HSE predicts that Al₃In₃SbAs₅ (Cm) has a computed energy gap of 0.7 eV.
r²SCAN gives CrAlCl6 (R-3) a computed energy gap of 2.0 eV.
GGA-PBEsol predicts that Ti3Co4Zn (R-3m) has a computed energy gap of 0.0 eV.
HSE predicts that KCu3Se2 (P-3m1) has a computed energy gap of 2.5 eV.